Simulation summary

According to r²SCAN+rVV10 on rescaled rev-vdW-DF2 geometries, outward diffusion of H at the Ru/Si-terminated CsCl-type RuSi(110) surface (H coverage 1.4 nm⁻², lowest-energy subsurface site (depth ≤ 2.15 Å) → lowest-energy adsorption site) (remark: not checked against measurements) has an overall barrier (without zero-point energy) of 0.03 eV.
According to ωB97M-V without VV10//ωB97X-D3(BJ), gaseous RuBr (name: ruthenium monobromide) has a dipole moment of 5.30 D.
At the transition-state theory on ωB97M-V//PBE0-D3(BJ) level, the gas-phase reaction V(NMe2)4 + HF → VF(NMe2)3 + HNMe2 (remark: not checked against measurements; the reactants first form a complex; the barrier from the reactants' complex may be much higher) shows a log10 of the rate per molecule in s⁻¹ under 100 Pa of the co-reactant (200 °C) of 5.9, a log10 of the rate per molecule in s⁻¹ under 100 Pa of the co-reactant (300 °C) of 5.3 and a log10 of the rate per molecule in s⁻¹ under 100 Pa of the co-reactant (400 °C) of 4.9.
According to r²SCAN+rVV10, monolayer MoSe2 with an adsorbed Ir_2 cluster (lowest-energy structure lying parallel to the surface) (remark: the flat form isn't level) has a shortest Ir-Ir distance within the cluster of 2.42 Å, a shortest distance to a surface Se atom of 2.32 Å, a net Bader charge on the cluster of -0.11 e, a net Hirshfeld spin moment on the cluster of 1.6 μB and an adhesion energy against the free cluster frozen in this shape (positive if bound) of 2.81 eV.
According to LAK on r²SCAN geometries, an O atom (bonded to 2 In and 1 Zn; 2.91 Å from the defect) at an O vacancy holding two H (charge +2; as one H on metal and a hydroxyl; the missing O was bonded to 1 In, 1 Ga and 2 Zn; nearest metals Ga at 1.8 Å, Zn at 2.1 Å, In at 2.5 Å, Zn at 2.9 Å and Zn at 3.5 Å) in a-In–Ga–Zn–O with cation ratio In:Ga:Zn = 4:2:3 (remark: such values missed their lab check; a learned potential made the glass) has a quadrupole coupling C_Q of ¹⁷O of 4.45 MHz.
At the ωB97M-V//ωB97X-D3(BJ) level, the gas-phase dissociative electron attachment e⁻ + ZnMe(GeH3) → ZnMe⁻ + GeH3 (remark: not checked against measurements) shows a thermochemical threshold energy at 0 K of 2.09 eV.
According to HSE06//r²SCAN+rVV10, hydroxylated wurtzite ZnO(0001), with 5.6 bridging OH per nm², after replacing 5.5 OH per nm² by Cl (1.08 nm² cell) (remark: the polar slab has an unscreened field) has a highest occupied level of the slab (relative to vacuum) of -8.28 eV and a lowest unoccupied level of the slab (relative to vacuum) of -5.26 eV.
According to r2SCAN, Mn migration by the interstitial mechanism in wurtzite GaN in P63mc (path: the lowest for long-range travel within one plane, charge +2) (remark: a rival form or path lies close; the supercell may bias an open shell's anisotropy; not checked against measurements) has a lowest principal value of the saddle's elastic dipole less the ground state's orientation average (positive if it expands the crystal) of -0.1 eV, a middle principal value of the saddle's elastic dipole less the ground state's orientation average (positive if it expands the crystal) of 0.8 eV and a highest principal value of the saddle's elastic dipole less the ground state's orientation average (positive if it expands the crystal) of 15.8 eV.
At the harmonic transition-state theory on RPBE//rev-vdW-DF2 level, the reaction NH2NH* → NHNH* + H* on Ir(111) shows a log10 of the forward rate constant in s⁻¹ (200 °C) of 3.8, a log10 of the forward rate constant in s⁻¹ (300 °C) of 5.5, a log10 of the forward rate constant in s⁻¹ (400 °C) of 6.7 and a log10 of the backward rate constant in s⁻¹ (300 °C, per site at unit coverages) of 4.9.
At the PBEsol level, cobalt substituted for molybdenum at the (112)[1-10] symmetrical tilt grain boundary in C11b-structured MoSi2 (Γ = 1/0.82 atoms/nm²) (remark: not checked against measurements) shows a Rice-Wang change in the work of separation per solute atom (negative if embrittling) (solute left where the cleavage finds it) of -1.43 eV.
At the r²SCAN+rVV10 level, Pd on Pt's site in free-standing monolayer 1T-PtS2 (remark: such values missed their lab check) shows a transition level above valence band (0/-1) of 2.13 eV, a transition level below conduction band (0/-1) of -0.07 eV and a transition level relative to the vacuum level (0/-1) of -4.55 eV.
According to r²SCAN-D4//ωB97X-D3(BJ), the gas-phase dissociative electron attachment e⁻ + InMe2(NEtMe) → InMe2⁻ + NEtMe (remark: not checked against measurements) has a thermochemical threshold energy at 0 K of 1.23 eV.